First-principles data

## CsKCdS$_2$ (P3m1)
PET-MAD-S 1.6 (machine-learned potential) results
ΔE$_f$: -1.0 eV/atom

## AuGaTe$_2$ (P1)
TM results
remark: doubtful: it includes the strain energy of another functional's geometry
ΔE$_f$: -0.1 eV/atom

## TiSiCSn (R3m)
DFT (r2SCAN) results
ΔE$_f$: 0.5 eV/atom

## Rb3LaBr6 (R-3)
DFT (r2SCAN) results
ΔE$_f$: -2.2 eV/atom